Computed values

Mo3Se4TaTe4 (#8), neutral tellurium-on-molybdenum antisite defect (TeMo) (site 3 of 3), supercell size: 24 atoms
functional: r2SCAN
density of states N(E) averaged over approximately EF ± 0.4 eV: 0.215 states/eV per atom

LaZn4 (Cmcm), (110) surface, 10.6 Å film
functional: HISS
calculated Eg: 0.00 eV